crystal & symmetry & functional & mean density of states in a window of roughly ±0.2 eV centred on E$_F$ [states/eV per atom] \\
\hline
AgCuPdSn & Pmn2$_1$, #31 & PBEsol & 0.365 \\